DFT results

crystal, symmetry, method, result
AgWSbO6, "P-31c, no. 163", r2SCAN, Sb NQCC (absolute value) 23.5 MHz; frequency of the uppermost Sb NQR line 7.06 MHz; zz component of the O electric-field-gradient tensor in its principal axis system 5.29 ×10²¹ V/m²; EFG asymmetry parameter η at the O site 0.76; O NQCC (absolute value) 3.27 MHz; frequency of the uppermost O NQR line 0.901 MHz
Ni3Cu2Al, "P-3m1, no. 164", r2SCAN, Al NQCC (absolute value) 1.61 MHz; frequency of the uppermost Al NQR line 0.482 MHz
LaNiIn4, "Cmcm, no. 63", r2SCAN, Ni NQCC (absolute value) 4.59 MHz; frequency of the uppermost Ni NQR line 2.31 MHz
CsHgIn2Br8, "R-3, no. 148", r2SCAN+rVV10, In NQCC (absolute value) 8.08 MHz; frequency of the uppermost In NQR line 1.34 MHz
KHgSbSe3, "P21/m, no. 11", r2SCAN+rVV10, Sb NQCC (absolute value) 220 MHz; frequency of the uppermost Sb NQR line 66.1 MHz
CsLiFe2Cl8, "C2/m, no. 12", r2SCAN+U+rVV10, Li NQCC (absolute value) 0.036 MHz; frequency of the uppermost Li NQR line 0.021 MHz; zz component of the Fe electric-field-gradient tensor in its principal axis system -1.44 ×10²¹ V/m²; EFG asymmetry parameter η at the Fe site 0.45
V2Ni9Ga, "P4/mmm, no. 123", r2SCAN, Ga NQCC (absolute value) 2.05 MHz; frequency of the uppermost Ga NQR line 1.03 MHz
NbPt5Cu, "P4/mmm, no. 123", r2SCAN, Cu NQCC (absolute value) 4.90 MHz; frequency of the uppermost Cu NQR line 2.45 MHz
Au2Bi2Sb, "R-3m, no. 166", r2SCAN+rVV10, Sb NQCC (absolute value) 41.2 MHz; frequency of the uppermost Sb NQR line 12.4 MHz
MgMnSe2, "R3m, no. 160", r2SCAN+rVV10, Mn NQCC (absolute value) 2.20 MHz; frequency of the uppermost Mn NQR line 0.641 MHz
Ba2Pd6GeSb, C2/m, r2SCAN, Ge NQCC (absolute value) 55.8 MHz; frequency of the uppermost Ge NQR line 9.19 MHz; zz component of the Sb electric-field-gradient tensor in its principal axis system 8.29 ×10²¹ V/m²; EFG asymmetry parameter η at the Sb site 0.56; Sb NQCC (absolute value) 109 MHz; frequency of the uppermost Sb NQR line 31.0 MHz
BaSr2CuF8, "P-1, no. 2", r2SCAN+U, Sr NQCC (absolute value) 29.6 MHz; frequency of the uppermost Sr NQR line 4.89 MHz; zz component of the Cu electric-field-gradient tensor in its principal axis system -16.1 ×10²¹ V/m²; EFG asymmetry parameter η at the Cu site 0.13; Cu NQCC (absolute value) 85.5 MHz; frequency of the uppermost Cu NQR line 42.9 MHz
Sr2Ga, I4/mmm, r2SCAN+rVV10, Ga NQCC (absolute value) 8.32 MHz; frequency of the uppermost Ga NQR line 4.16 MHz
La2Rh4BiSb3, "P-4m2, no. 115", r2SCAN, Bi NQCC (absolute value) 401 MHz; frequency of the uppermost Bi NQR line 66.9 MHz
BaPdZnGa2, "I-4m2, no. 119", r2SCAN, Pd NQCC (absolute value) 162 MHz; frequency of the uppermost Pd NQR line 48.5 MHz; zz component of the Ga electric-field-gradient tensor in its principal axis system -3.16 ×10²¹ V/m²; EFG asymmetry parameter η at the Ga site 0.73; Ga NQCC (absolute value) 13.1 MHz; frequency of the uppermost Ga NQR line 7.09 MHz
Mg4CuZn, "I422, no. 97", r2SCAN, Cu NQCC (absolute value) 10.9 MHz; frequency of the uppermost Cu NQR line 5.47 MHz; zz component of the Zn electric-field-gradient tensor in its principal axis system -3.86 ×10²¹ V/m²; EFG asymmetry parameter η at the Zn site 0.00; Zn NQCC (absolute value) 11.4 MHz; frequency of the uppermost Zn NQR line 3.42 MHz
Ba2BiFeSe5, "Pnma, no. 62", r2SCAN+rVV10, Bi NQCC (absolute value) 356 MHz; frequency of the uppermost Bi NQR line 59.3 MHz; zz component of the Fe electric-field-gradient tensor in its principal axis system -3.17 ×10²¹ V/m²; EFG asymmetry parameter η at the Fe site 0.55
CaCuGa, "Imm2, no. 44", r2SCAN, Ga NQCC (absolute value) 6.69 MHz; frequency of the uppermost Ga NQR line 3.82 MHz
MgCoSi2O6, "C2/c, no. 15", r2SCAN+U, Co NQCC (absolute value) 111 MHz; frequency of the uppermost Co NQR line 23.8 MHz; zz component of the Si electric-field-gradient tensor in its principal axis system -4.09 ×10²¹ V/m²; EFG asymmetry parameter η at the Si site 0.37
Sr2Ni2Ir, Immm, r2SCAN, Ni NQCC (absolute value) 14.2 MHz; frequency of the uppermost Ni NQR line 7.21 MHz
TiIrPd, "Cmcm, no. 63", r2SCAN, Pd NQCC (absolute value) 42.7 MHz; frequency of the uppermost Pd NQR line 12.0 MHz
KLiCdO2, "C2/m, no. 12", r2SCAN, Li NQCC (absolute value) 0.078 MHz; frequency of the uppermost Li NQR line 0.041 MHz; zz component of the Cd electric-field-gradient tensor in its principal axis system 17.0 ×10²¹ V/m²; EFG asymmetry parameter η at the Cd site 0.20
BaCeCuTeSe2, "Cmcm, no. 63", r2SCAN+rVV10, Cu NQCC (absolute value) 6.65 MHz; frequency of the uppermost Cu NQR line 3.65 MHz; zz component of the Te electric-field-gradient tensor in its principal axis system -13.4 ×10²¹ V/m²; EFG asymmetry parameter η at the Te site 0.61; zz component of the Se electric-field-gradient tensor in its principal axis system 11.1 ×10²¹ V/m²; EFG asymmetry parameter η at the Se site 0.07
NiHf2N2, "I4/mmm, no. 139", r2SCAN, Hf NQCC (absolute value) 707 MHz; frequency of the uppermost Hf NQR line 151 MHz; zz component of the N electric-field-gradient tensor in its principal axis system 2.52 ×10²¹ V/m²; EFG asymmetry parameter η at the N site 0.00; N NQCC (absolute value) 1.25 MHz; frequency of the uppermost N NQR line 0.934 MHz